Computed values

Crystal & Functional & Remark & Forward barrier on the proposed reaction coordinate, measured from the adsorbed reactant [eV] \\
\hline
dissociation of adsorbed PF into adsorbed F and P on Al-terminated NiAl(100) & optB88-vdW//rev-vdW-DF2 & the same calculation in rev-vdW-DF2 missed its lab check; no saddle, as the path falls straight to the products & 0.11 \\